{"compound": "Ga3Zr8Si5Te8(001)", "space_group": "P-4m2", "method": "r²SCAN", "work function [eV]": 4.89}
{"compound": "Na2Th3Ge3(11-20)", "space_group": "P63/mcm", "method": "r2SCAN+rVV10", "work function [eV]": 2.26}
{"compound": "Ni6RuZn(103)", "space_group": "I41/amd", "method": "r²SCAN", "work function [eV]": 4.78}
{"compound": "Ta2NbRe2", "space_group": "I4/mmm", "system": "(105) surface", "method": "r²SCAN", "work function [eV]": 4.74}
{"compound": "LiNiSn(011)", "space_group": "Pmmn", "system": "spin-paired calculation", "method": "r²SCAN", "work function [eV]": 2.93}
{"compound": "Mo2GaN(10-10)", "space_group": "P63/mmc", "method": "r²SCAN", "work function [eV]": 4.63}
{"compound": "Ca2ThO3", "space_group": "P63/mmc", "system": "(10-12) surface", "method": "r²SCAN", "work function [eV]": 2.51}
{"compound": "Mo3Ni20B6(20-3)", "space_group": "C2/m", "system": "spin-paired calculation", "method": "r²SCAN", "work function [eV]": 4.87}
{"compound": "TbYB4(10-12)", "space_group": "P6/mmm", "method": "r2SCAN+rVV10", "work function [eV]": 3.27}
{"compound": "AcNi2As2(102)", "space_group": "P4/nmm", "system": "spin-paired calculation", "method": "r²SCAN", "work function [eV]": 3.65}
{"compound": "ThRu2Si2(001)", "space_group": "I4/mmm", "system": "another cut of the same face", "method": "r2SCAN+rVV10", "work function [eV]": 2.44}
{"compound": "RhPdAuIn2(100)", "space_group": "Cmmm", "method": "r2SCAN+rVV10", "work function [eV]": 4.65}